Computed values

Task: estimate the r²SCAN result for monoclinic InZrF5 (P21/c, no. 14).
Answer: formation energy -3.42 eV/atom

Task: estimate the r²SCAN result for HfVSn (P4/nmm).
Answer: formation energy -0.27 eV/atom

Task: estimate the r²SCAN result for tetragonal TiCo5Ga2 (I4/mmm, no. 139).
Answer: formation energy -0.20 eV/atom

Task: estimate the r²SCAN result for orthorhombic LiLaCe2N4 (Cmcm, no. 63).
Answer: formation energy -1.46 eV/atom

Task: estimate the r²SCAN result for monoclinic Ag4Au3In2 (C2/m, no. 12).
Answer: formation energy -0.13 eV/atom

Task: estimate the r²SCAN result for hexagonal Ti3Ir2In3 (P-62m, no. 189).
Answer: formation energy -0.62 eV/atom

Task: estimate the r2SCAN+rVV10 result for BaPd2Bi2 (P21/m).
Answer: formation energy -0.71 eV/atom

Task: estimate the r²SCAN result for tetragonal MnIr3 (I4/mmm, no. 139).
Answer: formation energy -0.24 eV/atom

Task: estimate the r²SCAN result for hexagonal Ca3Ag3SbAs2 (P-62m, no. 189).
Answer: formation energy -0.87 eV/atom

Q: What does r2SCAN+rVV10 give for triclinic C17H11Cl6NO4 (P-1, no. 2)?
A: The formation energy is -0.23 eV/atom.

Task: estimate the r²SCAN result for Ca3P2F (C2/c).
Answer: formation energy -1.99 eV/atom

Q: What does r²SCAN give for monoclinic Ca3Au7Ge4 (C2/m, no. 12)?
A: The formation energy is -0.51 eV/atom.

Task: estimate the r2SCAN+rVV10 result for Rb3Bi2PuS6 (C2/m).
Answer: formation energy -1.28 eV/atom

Q: What does r2SCAN+rVV10 give for orthorhombic BaYPdSe3 (Pnma, no. 62)?
A: The formation energy is -1.78 eV/atom.

Task: estimate the r²SCAN result for Li4AgPu3S8 (R-3m).
Answer: formation energy -1.58 eV/atom

Task: estimate the r2SCAN+rVV10 result for monoclinic Tl2YBiSe4 (P2/m, no. 10).
Answer: formation energy -1.05 eV/atom